Computed values

We ran PBEsol on B5PAsSb3 [R3m] (+1.5% biaxial strain in the (10-10) plane) and found that its E$_{strain}$ is 6.293 meV/atom and its mean in-plane stress (negative in compression) is 4.177 GPa. When Ti2Zr2N [P4/mmm] is calculated with r2SCAN, the D(E) averaged from about 0.4 eV below to about 0.4 eV above E$_{F}$ is 0.881 states/eV per atom and the largest normal-mode wavenumber at the simulation cell's Brillouin-zone center is 508.5 cm-1.